With r2SCAN+rVV10, we obtain for R-3c Al2O3(01-12) on Pmc21 ScAlN2(110) [wurtzite (10-10)], fit 3 a work of separation of 1.61 J/m², a shortest distance across of 1.88 Å and an interface dipole of 1.07 eV.
With r2SCAN+rVV10 with HSE06 band edges, we obtain for CuAlS2(110) [I-42d]/Ta3N5(001) [Cmcm] a valence offset (film less substrate) of 0.847 eV and a conduction offset (film less substrate) of 1.75 eV.
Calculations on Mn4Fe3B4 [P-4m2] with r²SCAN yield a volume of 9 Å³/atom.
With r²SCAN, we obtain for θ-TaN [P-6m2] a magnetic moment of 0.0 μB/atom.
Calculations on SrTiO3(100) [Pm-3m]/CaO(100) [Fm-3m] with r2SCAN+rVV10 with HSE06 band edges yield a valence offset (film less substrate) of 0.350 eV and a conduction offset (film less substrate) of -1.63 eV.
With r2SCAN+rVV10 with HSE06 band edges, we obtain for BaF2(111) [Fm-3m]/PbS(111) [Fm-3m] a valence offset (film less substrate) of -5.39 eV and a conduction offset (film less substrate) of 3.00 eV.
With r2SCAN+rVV10 with HSE06 band edges, we obtain for Sr3P4(100) [Fdd2]/WSe2(0001) [P6_3/mmc] a valence offset (film less substrate) of 0.291 eV and a conduction offset (film less substrate) of 0.376 eV.
With r2SCAN+rVV10, we obtain for MgS(100) [Fm-3m] on SrO2(001) [I4/mmm] a work of separation of 0.946 J/m², a shortest distance across of 2.24 Å and an interface dipole of 1.26 eV.